Relaxed structures from a DFT study of these cases:
- a C dangling bond (backed by three Si) with added NH2 near the interface of SiO2 on the polar faces of 4H-SiC
- a C dangling bond (backed by three Si) near the interface of SiO2 on the polar faces of 4H-SiC

They can include metastable forms and reference structures, such as a clean host or a free molecule. Learned potentials proposed many of the starting structures, and made any amorphous part.

A periodic cell (C91H9NO63Si120, charge +2), relaxed in r2SCAN:
284
Lattice="11.0972 0 0 -0.4268 11.089 0 -0.8096 0.6209 25.9901" pbc="T T T"
C 4.064 4.647 0.493
C 4.93 1.645 0.642
C 3.157 7.631 0.577
C 7.955 1.068 0.729
C 0.984 5.317 0.728
C 6.16 6.88 0.687
C 8.257 9.062 0.69
C 2.297 10.565 0.742
C 10.842 0.143 0.754
C 1.886 2.394 0.752
C 10.012 3.083 0.781
C 7.041 3.918 0.768
C 9.197 6.115 0.777
C 0.126 8.308 0.781
C 5.289 9.833 0.772
Si 3.629 2.91 1.228
Si 2.775 5.857 1.171
Si 6.59 2.197 1.345
Si 5.738 5.147 1.288
Si 7.841 7.355 1.345
Si 4.878 8.101 1.318
Si 7.013 10.353 1.269
Si 1.453 0.677 1.381
Si 0.61 3.579 1.389
Si 8.739 4.324 1.399
Si 1.948 8.83 1.365
Si 9.931 9.554 1.393
Si 4.028 11.059 1.358
Si 9.62 1.393 1.496
Si -0.218 6.523 1.508
C 2.754 5.855 3.12
C 6.593 2.167 3.229
C 3.62 2.91 3.156
C 5.729 5.125 3.187
C 7.877 7.334 3.222
C 4.872 8.083 3.202
C 1.899 8.808 3.228
C 7.029 10.329 3.185
C 4.028 11.047 3.234
C 1.466 0.68 3.255
C 9.6 1.406 3.326
C 0.62 3.622 3.26
C 8.739 4.378 3.26
C -0.22 6.581 3.317
C 9.997 9.535 3.255
Si 5.307 3.401 3.843
Si 2.345 4.135 3.825
Si 4.452 6.352 3.825
Si 6.587 8.587 3.833
Si 6.165 0.445 3.862
Si 3.183 1.192 3.859
Si 0.208 1.905 3.925
Si 8.292 2.645 3.894
Si 10.443 4.838 3.914
Si 7.433 5.61 3.857
Si 1.51 7.076 3.869
Si 9.571 7.822 3.899
Si 3.613 9.321 3.868
Si 0.616 10.044 3.884
Si 8.717 10.77 3.903
C 5.312 3.391 5.741
C 2.343 4.135 5.733
C 7.441 5.607 5.744
C 4.454 6.353 5.725
C 6.588 8.576 5.73
C 6.168 0.428 5.75
C 3.183 1.183 5.757
C 0.2 1.907 5.794
C 8.295 2.643 5.769
C 10.442 4.857 5.779
C 1.495 7.082 5.752
C 9.583 7.818 5.771
C 3.606 9.313 5.756
C 0.621 10.038 5.771
C 8.723 10.766 5.777
Si 1.483 0.678 6.41
Si 9.578 1.407 6.393
Si 6.584 2.148 6.383
Si 3.614 2.902 6.393
Si 0.643 3.636 6.392
Si 8.724 4.37 6.383
Si 5.729 5.12 6.367
Si 2.766 5.851 6.391
Si -0.216 6.588 6.382
Si 7.862 7.337 6.37
Si 4.885 8.075 6.375
Si 1.908 8.808 6.398
Si 10.01 9.543 6.406
Si 7.013 10.288 6.4
Si 4.037 11.037 6.395
C 5.726 5.121 8.247
C 7.861 7.342 8.241
C 1.478 0.68 8.294
C 9.575 1.401 8.262
C 6.58 2.136 8.263
C 3.613 2.895 8.288
C 0.644 3.637 8.265
C 8.729 4.367 8.255
C 2.759 5.851 8.284
C -0.213 6.591 8.252
C 4.886 8.074 8.266
C 1.907 8.807 8.282
C 10.011 9.546 8.285
C 7.013 10.289 8.287
C 4.034 11.03 8.288
Si 6.991 3.865 8.849
Si 9.162 6.123 8.839
Si 7.874 0.926 8.926
Si 4.883 1.66 8.949
Si 1.912 2.409 8.936
Si 10.038 3.115 8.864
Si 4.034 4.616 8.929
Si 1.054 5.355 8.924
Si 6.164 6.839 8.899
Si 3.19 7.574 8.927
Si 0.198 8.31 8.913
Si 8.296 9.054 8.913
Si 5.309 9.792 8.931
Si 2.333 10.531 8.925
Si -0.663 11.275 8.919
C 10.05 3.101 10.723
C 6.982 3.856 10.698
C 9.16 6.127 10.684
C 7.877 0.93 10.833
C 1.906 2.418 10.837
C 4.037 4.617 10.832
C 1.051 5.351 10.829
C 6.164 6.837 10.792
C 3.192 7.575 10.829
C 0.192 8.303 10.799
C 8.295 9.052 10.804
C 5.308 9.791 10.831
C 2.325 10.532 10.809
C -0.67 11.283 10.807
C 4.878 1.658 10.874
Si 8.726 4.366 11.121
Si 1.469 0.685 11.426
Si 5.767 5.102 11.409
Si -0.261 6.57 11.417
Si 7.877 7.308 11.407
Si 1.893 8.808 11.436
Si 10.009 9.552 11.415
Si 9.582 1.434 11.475
Si 6.603 2.171 11.47
Si 3.599 2.91 11.518
Si 0.6 3.631 11.476
Si 2.761 5.853 11.474
Si 4.899 8.069 11.482
Si 7.018 10.287 11.457
Si 4.018 11.006 11.494
C 8.741 4.338 12.844
C 1.477 0.682 13.277
C 5.817 5.082 13.285
C -0.286 6.537 13.314
C 7.902 7.272 13.298
C 1.878 8.8 13.306
C 10.016 9.562 13.28
C 7.022 10.28 13.339
C 9.583 1.454 13.447
C 6.619 2.178 13.399
C 0.565 3.63 13.421
C 2.783 5.863 13.376
C 4.92 8.057 13.418
C 4.018 10.982 13.409
C 3.583 2.925 13.473
Si 7.634 5.442 13.824
Si 8.352 2.884 13.909
Si 10.193 4.799 13.877
Si 4.553 6.302 13.948
Si 1.418 7.079 13.92
Si 9.594 7.82 13.872
Si 0.616 10.05 13.905
Si 6.167 0.426 13.981
Si 3.163 1.152 13.979
Si 0.225 1.879 14.014
Si 5.346 3.416 13.985
Si 6.66 8.53 13.986
Si 8.727 10.78 13.957
Si 2.244 4.2 14.063
Si 3.554 9.218 14.053
C 8.715 4.414 15.171
H 1.254 7.154 15.366
O 9.538 7.949 15.499
O 0.671 10.218 15.547
O 6.057 0.406 15.591
O 2.961 1.031 15.607
O 5.512 3.624 15.613
O 4.793 6.162 15.573
O 6.987 8.562 15.615
O 8.731 10.518 15.587
O 0.434 1.667 15.669
O 1.984 4.477 15.674
O 3.326 8.932 15.663
Si 1.535 0.55 16.238
Si 8.484 9.006 16.16
H 8.694 4.456 16.257
Si 5.182 4.911 16.546
H 10.412 1.746 17.111
Si 2.39 5.122 17.117
O 2.43 6.738 17.108
Si 3.079 8.229 17.125
Si 6.23 0.714 17.154
O 7.454 1.756 17.306
O 3.872 4.559 17.423
O 4.892 1.417 17.749
O 6.271 5.272 17.677
O 8.75 8.94 17.726
O 4.544 8.152 17.79
O 1.226 11.504 17.835
O 6.093 10.373 17.873
O 10.019 1.499 17.96
O 2.092 9.099 18.068
O 1.491 4.555 18.338
Si 8.606 2.121 18.38
O 8.719 3.742 18.521
Si 5.578 9.038 18.645
O 8.943 6.448 18.705
Si 1.472 10.316 18.935
Si 8.385 7.952 18.951
Si 4.553 2.184 19.138
O 6.775 8.039 19.071
O 2.98 2.537 19.233
Si 5.874 5.016 19.272
O 5.47 3.461 19.414
Si 8.693 5.043 19.488
Si 1.879 3.635 19.629
O 0.045 10.007 19.619
O 8.154 1.407 19.767
H 4.828 5.913 19.753
O 4.838 9.532 19.981
O 0.517 2.948 20.181
O 7.223 5.194 20.152
O 2.482 10.649 20.18
O 4.959 1.141 20.3
O 9.058 8.54 20.29
O 9.792 4.83 20.653
Si 4.038 10.742 20.662
Si 10.092 9.668 20.79
O 2.473 4.536 20.874
Si 8.662 1.125 21.265
Si -0.523 3.555 21.277
O 9.245 10.94 21.326
O 1.083 6.601 21.637
O 9.518 2.429 21.73
O -0.175 8.997 22.032
Si 1.674 5.16 22.134
O 7.343 0.896 22.207
O 4.488 10.645 22.222
O 0.41 4.17 22.485
Si 0.286 7.584 22.622
Si 5.592 11.518 23.034
O 10.053 6.806 23.193
O 2.534 5.454 23.48
O 5.203 1.572 23.806
O 1.324 7.838 23.872
O 8.822 4.512 24.104
O 9.774 2.113 24.32
O 4.178 3.719 24.251
O 5.065 6.034 24.293
O 4.02 8.291 24.255
O 6.729 8.262 24.289
O 2.334 10.136 24.297
O 8.667 10.464 24.323
O 6.105 10.664 24.306
O -0.027 11.297 24.32
O 2.613 1.618 24.375
Si 9.633 5.894 24.445
Si 3.685 5.184 24.586
Si 4.085 2.216 24.741
Si 2.504 8.589 24.697
Si 5.354 7.541 24.806
H 9.849 9.164 24.75
Si 7.278 9.724 24.828
Si 10.042 0.621 24.877
Si 1.48 11.352 24.883
Si 8.778 3.17 25.043
H 0.081 8.107 25.033
O 7.445 2.164 25.32
O -0.064 5.709 25.293
O 8.577 6.777 25.357
N -0.656 8.686 25.423
H 0.992 3.028 25.647
H 6.26 4.522 25.663
H 4.457 10.474 25.669

A periodic cell (C91H9NO63Si120, charge +1, net moment 1 μB), relaxed in r2SCAN:
284
Lattice="11.0972 0 0 -0.4268 11.089 0 -0.8096 0.6209 25.9901" pbc="T T T"
C 4.058 4.657 0.492
C 4.934 1.651 0.638
C 3.169 7.644 0.595
C 7.96 1.057 0.733
C 0.973 5.318 0.723
C 6.162 6.882 0.689
C 8.281 9.05 0.691
C 2.319 10.591 0.743
C 10.855 0.126 0.758
C 1.883 2.404 0.752
C 10.006 3.074 0.782
C 7.029 3.906 0.767
C 9.178 6.075 0.801
C 0.204 8.271 0.765
C 5.302 9.834 0.779
Si 3.627 2.919 1.228
Si 2.758 5.872 1.166
Si 6.592 2.193 1.346
Si 5.735 5.148 1.287
Si 7.848 7.337 1.345
Si 4.88 8.102 1.325
Si 1.938 8.857 1.345
Si 7.025 10.345 1.279
Si 1.463 0.688 1.384
Si 0.6 3.59 1.39
Si 8.724 4.327 1.397
Si 9.937 9.556 1.413
Si 4.04 11.068 1.361
Si 9.624 1.389 1.501
Si -0.248 6.552 1.476
C 2.748 5.86 3.116
C 6.592 2.165 3.229
C 3.618 2.914 3.154
C 5.726 5.126 3.186
C 7.875 7.333 3.224
C 4.874 8.085 3.206
C 1.899 8.819 3.218
C 7.032 10.325 3.19
C 4.031 11.051 3.235
C 1.467 0.684 3.256
C 9.601 1.402 3.329
C 0.615 3.624 3.26
C 8.731 4.37 3.262
C -0.228 6.585 3.3
C 10.003 9.53 3.263
Si 5.307 3.401 3.843
Si 2.341 4.139 3.823
Si 4.447 6.354 3.824
Si 6.587 8.583 3.838
Si 6.167 0.445 3.865
Si 3.185 1.196 3.86
Si 0.209 1.91 3.927
Si 8.292 2.646 3.897
Si 10.438 4.848 3.905
Si 7.432 5.607 3.857
Si 1.5 7.083 3.855
Si 9.571 7.814 3.902
Si 3.609 9.322 3.866
Si 0.624 10.046 3.887
Si 8.717 10.771 3.908
C 5.311 3.392 5.74
C 2.341 4.137 5.73
C 7.439 5.607 5.744
C 4.451 6.354 5.724
C 1.491 7.085 5.744
C 6.587 8.575 5.732
C 6.168 0.428 5.752
C 3.182 1.185 5.757
C 0.199 1.908 5.795
C 8.295 2.642 5.77
C 10.44 4.86 5.773
C 9.581 7.819 5.773
C 3.604 9.314 5.755
C 0.62 10.04 5.772
C 8.723 10.765 5.779
Si 1.481 0.681 6.411
Si 9.577 1.408 6.396
Si 6.582 2.149 6.385
Si 3.612 2.904 6.392
Si 0.639 3.639 6.39
Si 8.723 4.372 6.382
Si 5.727 5.122 6.367
Si 2.761 5.854 6.388
Si -0.218 6.589 6.381
Si 7.86 7.337 6.372
Si 4.882 8.076 6.376
Si 1.906 8.809 6.397
Si 10.01 9.543 6.409
Si 7.011 10.287 6.402
Si 4.034 11.037 6.396
C 5.724 5.121 8.246
C 7.86 7.342 8.242
C 1.477 0.68 8.294
C 9.575 1.401 8.262
C 6.579 2.137 8.263
C 3.612 2.896 8.287
C 0.643 3.638 8.263
C 8.728 4.367 8.253
C 2.757 5.852 8.281
C -0.214 6.592 8.251
C 4.884 8.074 8.267
C 1.905 8.807 8.281
C 10.01 9.546 8.286
C 7.013 10.289 8.288
C 4.033 11.03 8.288
Si 6.99 3.868 8.848
Si 9.16 6.123 8.838
Si 7.872 0.927 8.926
Si 4.881 1.661 8.948
Si 1.909 2.411 8.934
Si 10.037 3.116 8.862
Si 4.032 4.618 8.927
Si 1.051 5.356 8.921
Si 6.162 6.84 8.899
Si 3.187 7.575 8.925
Si 0.196 8.311 8.912
Si 8.295 9.055 8.914
Si 5.307 9.793 8.93
Si 2.33 10.532 8.925
Si -0.666 11.276 8.919
C 10.048 3.102 10.72
C 6.982 3.856 10.697
C 9.16 6.126 10.684
C 7.876 0.929 10.833
C 1.905 2.417 10.836
C 4.036 4.617 10.831
C 1.05 5.35 10.827
C 6.164 6.837 10.793
C 3.191 7.575 10.828
C 0.191 8.303 10.799
C 8.294 9.052 10.804
C 5.308 9.79 10.832
C 2.325 10.531 10.809
C -0.67 11.281 10.807
C 4.878 1.657 10.873
Si 8.729 4.361 11.119
Si 1.47 0.682 11.422
Si 5.769 5.099 11.405
Si -0.26 6.568 11.412
Si 7.879 7.306 11.404
Si 1.895 8.806 11.432
Si 10.011 9.55 11.411
Si 9.584 1.432 11.468
Si 6.603 2.17 11.464
Si 3.599 2.908 11.511
Si 0.601 3.629 11.469
Si 2.762 5.851 11.468
Si 4.899 8.066 11.477
Si 7.019 10.285 11.453
Si 4.019 11.004 11.49
C 8.736 4.343 12.842
C 1.474 0.681 13.277
C 5.813 5.084 13.284
C -0.287 6.538 13.312
C 7.898 7.275 13.299
C 1.876 8.8 13.305
C 10.014 9.562 13.28
C 7.02 10.282 13.34
C 9.581 1.456 13.445
C 6.617 2.179 13.396
C 0.562 3.63 13.42
C 2.78 5.863 13.373
C 4.917 8.057 13.418
C 4.016 10.983 13.409
C 3.581 2.924 13.471
Si 7.633 5.442 13.817
Si 8.352 2.883 13.9
Si 10.193 4.797 13.87
Si 4.551 6.301 13.94
Si 1.418 7.077 13.913
Si 9.594 7.819 13.866
Si 0.616 10.048 13.899
Si 8.727 10.78 13.95
Si 6.167 0.427 13.974
Si 3.161 1.15 13.975
Si 0.223 1.878 14.007
Si 5.345 3.415 13.977
Si 6.66 8.53 13.98
Si 3.554 9.218 14.046
Si 2.244 4.197 14.054
C 8.716 4.411 15.167
H 1.257 7.152 15.359
O 9.537 7.949 15.497
O 0.669 10.214 15.545
O 6.055 0.413 15.589
O 2.956 1.03 15.607
O 5.507 3.622 15.609
O 4.785 6.162 15.571
O 6.985 8.565 15.614
O 8.731 10.52 15.583
O 0.427 1.663 15.668
O 1.989 4.475 15.671
O 3.327 8.935 15.663
Si 1.529 0.547 16.233
Si 8.484 9.008 16.151
H 8.696 4.452 16.253
Si 5.18 4.91 16.537
Si 6.222 0.723 17.15
H 10.4 1.732 17.097
Si 2.392 5.122 17.11
O 2.433 6.738 17.11
Si 3.078 8.232 17.12
O 7.445 1.764 17.314
O 3.873 4.561 17.425
O 4.884 1.428 17.747
O 6.269 5.273 17.67
O 8.751 8.944 17.721
O 4.539 8.159 17.796
O 1.215 11.498 17.834
O 6.083 10.384 17.875
O 10.014 1.505 17.956
O 2.089 9.095 18.07
O 1.49 4.559 18.333
Si 8.603 2.127 18.381
O 8.717 3.747 18.526
Si 5.577 9.046 18.644
O 8.943 6.453 18.706
Si 8.387 7.96 18.946
Si 1.471 10.314 18.936
Si 4.55 2.192 19.138
O 6.776 8.047 19.066
O 2.979 2.552 19.252
Si 5.871 5.023 19.263
O 5.469 3.468 19.417
Si 8.69 5.049 19.49
Si 1.874 3.653 19.634
O 0.057 9.996 19.646
H 4.825 5.921 19.743
O 8.156 1.416 19.771
O 4.846 9.537 19.988
O 7.218 5.204 20.148
O 0.514 2.961 20.186
O 2.489 10.655 20.173
O 4.963 1.147 20.296
O 9.057 8.543 20.288
O 9.784 4.834 20.658
Si 4.043 10.749 20.662
Si 10.091 9.663 20.809
O 2.454 4.571 20.873
Si 8.662 1.129 21.269
Si -0.527 3.562 21.285
O 9.244 10.944 21.323
O 9.521 2.43 21.736
O 1.057 6.624 21.677
Si 1.662 5.184 22.145
O -0.211 8.998 22.075
O 7.34 0.897 22.206
O 4.484 10.658 22.225
O 0.407 4.178 22.491
Si 0.255 7.588 22.686
Si 5.59 11.526 23.04
O 10.014 6.79 23.205
O 2.532 5.47 23.484
O 5.211 1.595 23.797
O 1.278 7.859 23.926
O 8.817 4.469 24.078
O 4.176 3.736 24.247
O 9.802 2.113 24.333
O 5.066 6.045 24.29
O 3.997 8.286 24.264
O 6.72 8.283 24.288
O 2.328 10.137 24.311
O 8.637 10.512 24.299
O 6.088 10.671 24.315
O -0.013 11.293 24.328
O 2.624 1.634 24.356
Si 9.608 5.851 24.448
Si 3.684 5.2 24.591
Si 4.093 2.234 24.74
Si 2.478 8.583 24.724
H -0.29 9.448 24.734
Si 5.346 7.554 24.81
Si 7.281 9.744 24.826
Si 10.04 0.616 24.881
Si 1.503 11.376 24.891
Si 8.782 3.153 25.049
H 9.592 8.261 24.991
O 7.455 2.14 25.32
O -0.084 5.693 25.292
O 8.549 6.735 25.333
N -0.758 8.825 25.381
H 0.986 3.038 25.648
H 6.252 4.515 25.662
H 4.464 10.471 25.677

A periodic cell (C91H9NO63Si120), relaxed in r2SCAN:
284
Lattice="11.0972 0 0 -0.4268 11.089 0 -0.8096 0.6209 25.9901" pbc="T T T"
C 4.053 4.663 0.494
C 3.154 7.659 0.595
C 7.949 1.077 0.741
C 4.933 1.654 0.653
C 0.965 5.339 0.738
C 6.159 6.892 0.7
C 8.278 9.065 0.7
C 2.303 10.589 0.742
C 10.845 0.154 0.75
C 1.879 2.416 0.756
C 9.999 3.091 0.782
C 7.023 3.919 0.78
C 9.178 6.095 0.81
C 5.295 9.844 0.781
C 0.185 8.314 0.85
Si 3.623 2.924 1.227
Si 2.753 5.887 1.164
Si 5.731 5.16 1.289
Si 7.853 7.353 1.347
Si 4.867 8.111 1.32
Si 7.025 10.353 1.269
Si 1.455 0.693 1.373
Si 6.586 2.205 1.358
Si 0.597 3.61 1.382
Si 8.726 4.35 1.392
Si 1.901 8.858 1.371
Si 9.983 9.541 1.38
Si 4.022 11.067 1.357
Si 9.626 1.4 1.488
Si -0.247 6.608 1.473
C 2.75 5.87 3.123
C 6.591 2.178 3.242
C 3.618 2.923 3.159
C 5.724 5.137 3.193
C 7.878 7.344 3.232
C 4.876 8.096 3.211
C 7.033 10.337 3.189
C 4.032 11.059 3.24
C 1.467 0.692 3.256
C 9.599 1.413 3.325
C 0.614 3.633 3.261
C 8.732 4.382 3.265
C -0.224 6.591 3.314
C 1.92 8.832 3.255
C 10.005 9.546 3.259
Si 5.306 3.412 3.843
Si 2.339 4.15 3.818
Si 4.447 6.366 3.823
Si 6.59 8.594 3.832
Si 6.168 0.453 3.86
Si 3.183 1.202 3.855
Si 0.209 1.917 3.918
Si 8.295 2.657 3.891
Si 10.441 4.862 3.902
Si 7.435 5.619 3.854
Si 1.501 7.097 3.858
Si 9.58 7.83 3.894
Si 3.614 9.331 3.876
Si 0.625 10.051 3.884
Si 8.726 10.775 3.896
C 5.311 3.401 5.745
C 2.342 4.145 5.733
C 7.441 5.616 5.747
C 4.453 6.363 5.729
C 6.59 8.584 5.735
C 6.17 0.437 5.754
C 3.184 1.192 5.76
C 0.2 1.916 5.794
C 8.297 2.651 5.772
C 10.441 4.866 5.778
C 1.494 7.092 5.753
C 9.584 7.828 5.775
C 3.613 9.324 5.768
C 0.622 10.049 5.778
C 8.724 10.775 5.778
Si 1.482 0.688 6.406
Si 9.579 1.414 6.389
Si 6.585 2.157 6.38
Si 3.612 2.912 6.388
Si 0.64 3.646 6.385
Si 8.726 4.379 6.378
Si 5.729 5.13 6.364
Si 2.763 5.862 6.385
Si -0.216 6.597 6.377
Si 7.864 7.346 6.366
Si 4.887 8.085 6.376
Si 1.91 8.817 6.394
Si 10.011 9.552 6.403
Si 7.015 10.296 6.396
Si 4.038 11.046 6.395
C 5.727 5.127 8.248
C 7.863 7.348 8.243
C 1.48 0.687 8.296
C 9.578 1.407 8.262
C 6.582 2.143 8.263
C 3.614 2.902 8.288
C 0.645 3.644 8.264
C 8.73 4.373 8.255
C 2.76 5.857 8.284
C -0.212 6.598 8.253
C 4.888 8.079 8.271
C 1.908 8.813 8.284
C 10.012 9.552 8.287
C 7.015 10.296 8.289
C 4.036 11.038 8.291
Si 6.993 3.873 8.845
Si 9.163 6.129 8.835
Si 7.875 0.933 8.921
Si 4.883 1.668 8.944
Si 1.911 2.417 8.93
Si 10.04 3.122 8.858
Si 4.035 4.624 8.924
Si 1.054 5.362 8.917
Si 6.165 6.846 8.896
Si 3.19 7.581 8.922
Si 0.199 8.317 8.908
Si 8.297 9.061 8.909
Si 5.31 9.799 8.927
Si 2.332 10.539 8.921
Si -0.663 11.282 8.915
C 10.051 3.106 10.72
C 6.985 3.859 10.697
C 9.163 6.13 10.684
C 7.879 0.933 10.833
C 1.908 2.421 10.836
C 4.039 4.621 10.831
C 1.052 5.354 10.827
C 6.167 6.84 10.793
C 3.194 7.579 10.828
C 0.194 8.307 10.799
C 8.297 9.056 10.804
C 5.311 9.794 10.832
C 2.327 10.535 10.809
C -0.668 11.286 10.807
C 4.881 1.662 10.873
Si 8.732 4.365 11.116
Si 1.473 0.686 11.418
Si 5.772 5.103 11.401
Si -0.256 6.572 11.408
Si 7.883 7.309 11.399
Si 1.898 8.81 11.428
Si 10.014 9.553 11.408
Si 7.023 10.288 11.449
Si 9.587 1.435 11.464
Si 6.606 2.173 11.461
Si 3.602 2.912 11.507
Si 0.604 3.632 11.465
Si 2.765 5.855 11.464
Si 4.903 8.07 11.472
Si 4.022 11.008 11.485
C 8.739 4.344 12.84
C 1.478 0.684 13.275
C 5.816 5.085 13.283
C -0.284 6.54 13.31
C 7.902 7.277 13.295
C 1.879 8.803 13.303
C 10.017 9.565 13.278
C 7.024 10.282 13.337
C 9.584 1.457 13.447
C 6.62 2.179 13.397
C 0.565 3.632 13.418
C 2.784 5.865 13.371
C 4.92 8.059 13.416
C 4.019 10.985 13.405
C 3.584 2.926 13.469
Si 7.637 5.444 13.815
Si 8.356 2.885 13.899
Si 10.196 4.799 13.866
Si 4.554 6.303 13.937
Si 1.421 7.079 13.909
Si 9.598 7.82 13.861
Si 0.619 10.05 13.895
Si 8.73 10.78 13.95
Si 6.17 0.426 13.969
Si 3.165 1.152 13.97
Si 0.227 1.88 14.004
Si 5.348 3.416 13.974
Si 2.247 4.199 14.049
Si 6.663 8.53 13.975
Si 3.558 9.219 14.042
C 8.72 4.414 15.166
H 1.258 7.155 15.356
O 9.541 7.946 15.492
O 0.674 10.215 15.542
O 6.056 0.397 15.583
O 2.963 1.031 15.602
O 5.508 3.621 15.607
O 4.79 6.162 15.569
O 6.987 8.559 15.609
O 8.732 10.514 15.584
O 0.436 1.665 15.665
O 1.99 4.475 15.666
O 3.332 8.934 15.66
Si 8.485 9 16.149
Si 1.538 0.547 16.23
H 8.7 4.454 16.252
Si 5.181 4.909 16.534
Si 6.228 0.701 17.144
H 10.402 1.732 17.083
Si 2.392 5.119 17.106
O 2.433 6.735 17.105
Si 3.084 8.226 17.115
O 7.448 1.745 17.302
O 3.874 4.561 17.419
O 4.889 1.396 17.744
O 6.269 5.267 17.67
O 8.748 8.921 17.717
O 4.547 8.143 17.787
O 1.23 11.494 17.828
O 10.016 1.486 17.936
O 6.097 10.361 17.863
O 2.099 9.092 18.064
O 1.49 4.55 18.323
Si 8.604 2.098 18.375
O 8.708 3.719 18.524
Si 5.581 9.031 18.641
O 8.932 6.424 18.696
Si 8.389 7.935 18.944
Si 1.475 10.308 18.932
Si 4.544 2.168 19.128
O 6.778 8.032 19.069
O 2.972 2.526 19.207
Si 5.868 5.003 19.261
O 5.463 3.447 19.396
Si 8.687 5.021 19.488
Si 1.871 3.623 19.614
O 0.046 9.996 19.608
H 4.822 5.898 19.744
O 8.16 1.365 19.752
O 4.838 9.53 19.971
O 0.503 2.934 20.145
O 7.214 5.178 20.146
O 2.485 10.638 20.176
O 4.947 1.136 20.297
O 9.075 8.511 20.276
O 9.782 4.803 20.649
Si 4.041 10.734 20.672
Si -0.988 9.635 20.794
O 2.468 4.508 20.86
Si 8.661 1.087 21.258
Si -0.526 3.525 21.266
O 9.244 10.902 21.312
O 1.05 6.543 21.621
O 9.519 2.393 21.7
O -0.144 8.964 22.011
Si 1.665 5.122 22.131
O 7.337 0.873 22.185
O 4.506 10.63 22.221
O 0.413 4.112 22.468
Si 0.314 7.558 22.641
Si 5.601 11.506 23.05
O 10.065 6.802 23.201
O 2.533 5.373 23.468
O 5.201 1.569 23.788
O 1.441 7.786 23.785
O 8.806 4.52 24.095
O 9.695 2.112 24.305
O 4.245 3.734 24.285
O 5.027 6.081 24.278
O 6.717 8.279 24.288
O 4.016 8.363 24.304
O 2.31 10.162 24.267
O 8.687 10.465 24.322
O 6.137 10.678 24.32
O -0.017 11.452 24.265
O 2.639 1.636 24.383
Si 9.605 5.91 24.464
Si 3.685 5.186 24.596
Si 2.466 8.621 24.713
Si 4.104 2.224 24.754
Si 5.335 7.577 24.823
H -1.092 9.091 24.781
Si 7.31 9.722 24.842
Si 10.044 0.637 24.872
Si 1.465 11.372 24.88
Si 8.745 3.188 25.049
H -0.005 7.94 25.17
O 7.396 2.202 25.332
O -0.079 5.707 25.289
O 8.572 6.8 25.35
N -0.32 8.868 25.396
H 0.988 3.044 25.65
H 6.239 4.52 25.675
H 4.453 10.477 25.678
